Computed values

sX-LDA gives Sr8SiGe3O16 (#1) (remark: doubtful: it includes the strain energy of another functional's geometry) an energy of mixing from Sr2SiO4 and Sr2GeO4 in the P21/c structure of 3.065 meV/atom.